Calculated properties

double perovskite Ca2CoWO6, without spin polarization / DFT-r2SCAN / E − E(FM start): 1048 meV per Co atom
orthorhombic Na<sub>2</sub>SnBr<sub>4</sub> (Cmmm, #65) / DFT-PBEsol / incompressibility: 13 GPa
tetragonal PtCo<sub>3</sub>Al<sub>4</sub> (P4/mmm, #123) / revTPSS / density of states within about 0.2 eV of the Fermi energy: 0.317 states/eV per atom
hexagonal Lu<sub>3</sub>O (P6<sub>3</sub>/mcm, #193) / DFT-r2SCAN / volume: 21.5 Å3/atom
tetragonal MnCo<sub>4</sub>Pd<sub>4</sub> (I4/mmm, #139) / DFT-PBEsol / v<sub>t</sub> (polycrystal): 2.649 km/s / θ<sub>D</sub>^el: 378.3 K
high-temperature barium metasilicate / DFT-r2SCAN / volume: 16.1 Å3/atom
rhombohedral CaTiCl<sub>6</sub> (R-3, #148) / HLE17 / strong-absorption onset (α = 10 μm⁻¹): 2.233 eV / optical reflectance for 589 nm light: 22.75 % / real refractive index (589 nm): 2.820 / 589 nm extinction coefficient: 0.100 / real refractive index (193 nm): 0.888 / 193 nm extinction coefficient: 0.160
La2Pd4Sn3Si (P-4m2) / MS-PBEl / formation energy per atom: -0.88 eV/atom